Task: estimate the rVV10 result for ZrSnSe3Te (P3m1) (on the lattice of ZrPtSe3Te).
Answer: frequency of the lowest Γ-point optical mode (negative values denote imaginary frequencies) 34.32 cm-1

Q: What does DFT-LDA give for TiNbGe₂Si₂ (C2, #5) (remark: doubtful: it includes the strain energy of another functional's geometry)?
A: The ΔEf is -0.54 eV atom⁻¹.